crystal, space group, method, result
Mg2PbSn2S5, "I4/mmm, tetragonal", GGA-PBE, E_f -0.77 eV per atom
Rb2YTe2F, "Cmmm, orthorhombic", GGA-PBEsol, harmonic average of the effective mass of holes over crystal directions 0.510 m_0
CdZnTe2, Pmm2, PET-MAD-S 1.6 (machine-learned potential), V/N 31.7 Å³/atom
ordered Mg0.5Zn0.5Te, "Cm, monoclinic", MACE-MPA-0 (machine-learned potential), V/N 32.3 Å³/atom